{"compound": "4H-silicon carbide", "system": "technetium replacing silicon, 4H polytype, charge +1, spin 1, on the quasi-cubic site of Si, about C3v symmetry, nucleus: C with 3 Si at 1.90 Å and 1 Tc at 1.99 Å, 1.99 Å from the atom with the most spin", "method": "HSE", "¹³C isotropic hyperfine parameter a_iso [MHz]": -13.6, "¹³C anisotropic hyperfine parameter b (A∥ = a + 2b) [MHz]": -1.15, "∫(ρ↑ − ρ↓) dV over the atom's Voronoi cell [electrons]": 0.033, "l = 0 projected spin population in the atom's PAW sphere [electrons]": -0.004, "atomic p spin population ρp (PAW sphere) [electrons]": -0.003}
{"compound": "cubic diamond (carbon)", "system": "substitutional cadmium atom, charge -1, spin 1/2, about C3v symmetry, nucleus: C with 4 C at 1.52 to 1.54 Å, 3.67 Å from the atom with the most spin, mean of 3 alike", "method": "DD-PBE0 on HSE06 geometries", "¹³C isotropic hyperfine parameter a_iso [MHz]": 6.49, "¹³C anisotropic hyperfine parameter b (A∥ = a + 2b) [MHz]": 1.28, "∫(ρ↑ − ρ↓) dV over the atom's Voronoi cell [electrons]": 0.008}